With optB88-vdW//rev-vdW-DF2, we obtain for CH3CH(CH3)CH2CH(CH3)CH3 on Ru(10-15) (remark: the same calculation in rev-vdW-DF2 missed its lab check) a surface binding energy of the adsorbate, E_b (negative if bound) of -1.12 eV and a formation energy w.r.t. CH4(g) + H2(g) of 2.63 eV.

Calculations on HNMe2 adsorbed on bare α-Al2O3(0001) (associative (non-dissociative) adsorption at 0.73 nm⁻²) with RPA@PBEsol//r2SCAN+rVV10 yield an adsorption energy, negative when adsorption is favourable of -2.06 eV.

With r2SCAN+rVV10, we obtain for HNMe2 adsorbed on dried amorphous SiO2, with strained, exposed Si and 1.4 free OH per nm² (associative (non-dissociative) adsorption at 0.69 nm⁻²) (remark: this method missed its lab check; one small patch, and a learned potential made the glass; the surface is metastable, as it has a lower form) an adsorption energy, negative when adsorption is favourable of -1.99 eV.

With rev-vdW-DF2, we obtain for CO/Ir(111) with 3.9 CO nm⁻² preadsorbed (lateral cell area: 1.03 nm²) (remark: this method missed its lab check on clean surfaces) a surface binding energy of the adsorbate, E_b (negative if bound) of -1.93 eV and a coverage-induced change in adsorption energy from the clean surface (positive if weaker) of 0.25 eV.

Calculations on BMe3 adsorbed on bare NiSi(010), in the setting Pnma, whose b is the shortest axis (associative (non-dissociative) adsorption at 0.89 nm⁻²) with rev-vdW-DF2 (remark: not checked against measurements; may include a relaxation of the slab itself; the thin slab distorts; the surface is metastable, as it has a lower form) yield an adsorption energy, negative when adsorption is favourable of -0.45 eV.

With r2SCAN+rVV10, we obtain for SiH4 on Si(111) whose top Si atoms each carry one F (associative (non-dissociative) adsorption at 0.87 nm⁻²) (remark: not checked against measurements; an idealized termination) an adsorption energy, negative when adsorption is favourable of -0.13 eV.

With RPBE//rev-vdW-DF2, we obtain for cyclo[CH2CH2CH2CH2CH2] adsorbed on Si-terminated TiSi(210) (axes b < c < a) (remark: the same calculation in rev-vdW-DF2 missed its lab check) a surface binding energy of the adsorbate, E_b (negative if bound) of 0.23 eV and a formation energy w.r.t. CH4(g) + H2(g) of 4.34 eV.

With r2SCAN+rVV10, we obtain for BuSH adsorbed on hydroxylated monoclinic HfO2(-111), with 2.3 terminal OH and 2.3 bridging OH per nm² (associative (non-dissociative) adsorption at 0.76 nm⁻²) (remark: not checked against measurements) an adsorption energy, negative when adsorption is favourable of -1.26 eV.

Calculations on HI adsorbed on Ni(111) with rev-vdW-DF2 (remark: this method missed its lab check; some starts fell apart, so it may be short-lived) yield a surface binding energy of the adsorbate, E_b (negative if bound) of -0.61 eV.

Calculations on CH2NH/PtSi(011), Si-terminated, axes b < a < c with r2SCAN+rVV10//rev-vdW-DF2 (remark: the same calculation in rev-vdW-DF2 missed its lab check) yield a surface binding energy of the adsorbate, E_b (negative if bound) of -2.35 eV and an E_f [CH4(g)/NH3(g)/H2(g) reference] of 0.34 eV.

With RPBE//rev-vdW-DF2, we obtain for CH3CH2CH3(ads) on HfSi(210) (Si-term., b < c < a) (remark: the same calculation in rev-vdW-DF2 missed its lab check) a surface binding energy of the adsorbate, E_b (negative if bound) of 0.10 eV and a formation energy w.r.t. CH4(g) + H2(g) of 1.70 eV.

Calculations on atomic Cl adsorbed on Si-terminated NiSi2(111) with RPBE//rev-vdW-DF2 (remark: the same calculation in rev-vdW-DF2 missed its lab check) yield a surface binding energy of the adsorbate, E_b (negative if bound) of -3.21 eV and a formation energy w.r.t. HCl(g) + H2(g) of -1.01 eV.

With optB88-vdW//rev-vdW-DF2, we obtain for MoOCl4 adsorbed on Mo(110) precovered with 10.7 O per nm² (1.12 nm² cell) (remark: the same calculation in rev-vdW-DF2 missed its lab check on clean surfaces; the layer rearranges into a higher form than its reference, and a lower one may exist; a pose with a barely broken bond is lower; an adsorbed state may be short-lived; it may split as it lands; the layer has a lower arrangement that the search missed) a surface binding energy of the adsorbate, E_b (negative if bound) of -2.93 eV and a coverage-induced change in adsorption energy from the clean surface (positive if weaker) of 3.06 eV.

Calculations on NH3 adsorbed on Si/Ti-terminated C54-TiSi2(131) (axes a < b < c) with optB88-vdW//rev-vdW-DF2 (remark: the same calculation in rev-vdW-DF2 missed its lab check) yield a surface binding energy of the adsorbate, E_b (negative if bound) of -1.47 eV.

Calculations on acetone adsorbed on bare Rh(111) (associative (non-dissociative) adsorption at 1.01 nm⁻²) with r2SCAN+rVV10 (remark: this method missed its lab check) yield an adsorption energy, negative when adsorption is favourable of -1.19 eV.

Calculations on Ni(tmeda)Cl2 adsorbed on Al/Ni-terminated NiAl(110) (tmeda: tetramethylethylenediamine) with optB88-vdW//rev-vdW-DF2 (remark: the same calculation in rev-vdW-DF2 missed its lab check) yield a surface binding energy of the adsorbate, E_b (negative if bound) of -1.77 eV and a formation energy relative to Ni(s), CH4(g), NH3(g), HCl(g) and H2(g) of 3.11 eV.